{"formula": "AlNi", "sg": "P213, cubic", "xc": "LDA", "density of states within about 0.2 eV of the Fermi level [states/eV per atom]": 0.337}
{"formula": "CaCu2Ga3", "sg": "P6/mmm", "xc": "vdW-DF2", "density of states within about 0.2 eV of the Fermi level [states/eV per atom]": 0.344}